Computed values

Q: What does PBEsol+DMFT give for V₂Ti₂O₇(010) surface (C2/m) (d_slab = 4.3 Å)?
A: The largest lasting moment of a d shell in the paramagnet is 1.926 μB and the largest instantaneous moment of a d shell is 2.148 μB.

Task: estimate the HSE result for Rh₂Ga₅ (C2/c).
Answer: density of states within about 0.4 eV of the Fermi level 0.180 states/eV per atom

Task: estimate the GGA-PBEsol result for a (101) film of TaAu (about 12 Å thick ({111} on the underlying cubic axes), with Nb for the outermost Ta).
Answer: mean distance to the nearest neighbour 2.796 Å, height between the outermost atoms 9.411 Å and distance from a replaced site to the nearest atom of the rest of the film 2.733 Å

Task: estimate the r²SCAN result for a platinum-on-iron substitution in spinel MnFe₂O₄ (1/8 substitution).
Answer: lattice constant a 8.601 Å, mean distance from the doped site to its 6 nearest neighbours 2.033 Å and change in volume per atom 0.984 %

Task: estimate the HSE result for Sn substituting for Ti (site 1 of 2) in ZrTi2NbN4 (P4mm) (1 in 8).
Answer: substitution energy 6.71 eV

Q: What does DFT-LDA give for Ge₂Si₁₃As (P1) (distant pair) (remark: doubtful: it includes the strain energy of another functional's geometry)?
A: The interaction energy of the pair (negative for attraction) is 0.009 eV.

Task: estimate the PET-MAD-S 1.6 (machine-learned potential) result for ordered SrPdSi₁.₅Ge₁.₅ (C2).
Answer: energy of formation -0.55 eV per atom

Q: What does rev-vdW-DF2 give for a neutral calcium monovacancy in SrCaMgPAs (Cmc2₁) (vs. pure elements, 60 atoms/cell) (remark: doubtful: it includes the strain energy of another functional's geometry)?
A: The defect formation energy is 4.15 eV.

Task: estimate the r²SCAN result for La₂Au₂Ga(100) surface (P4/mbm) (d_slab = 7.9 Å).
Answer: mean distance to the nearest neighbour 2.872 Å, distance between the film's outermost nuclei 6.682 Å and shortest distance between two atoms 2.611 Å

Task: estimate the r²SCAN result for V substituting for Hf (site 2 of 2) in Hf3Pd4Bi2Sb2 (Fmm2) (1 in 9).
Answer: lattice constant a 8.965 Å, lattice constant b 8.970 Å, lattice constant c 12.70 Å, mean distance from the doped site to its 4 nearest neighbours 2.650 Å and change in volume per atom -0.610 %

Task: estimate the GAM result for a calcium-on-magnesium substitution (4-fold site) in Mg₆YAg₄ (P6̄m2) (1/18 substitution).
Answer: density of states within about 0.4 eV of the Fermi level 0.467 states/eV per atom

Task: estimate the r²SCAN result for the neutral hydrogen interstitial in ordered CdSe₀.₇₅Te₀.₂₅ (Pm) (vs. pure elements, 32 atoms/cell).
Answer: defect formation energy 2.07 eV